Crystal & Functional & Remark & Formation energy ΔE$_{f}$ with respect to gaseous CH$_{4}$ and H$_{2}$ [eV] \\
\hline
CH$_{3}$C(CH$_{3}$)CHC(CH$_{3}$)CH$_{3}$ on the (10$\bar{1}$5) surface of ruthenium & optB88-vdW//rev-vdW-DF2 & the same calculation in rev-vdW-DF2 missed its lab check & 3.14 \\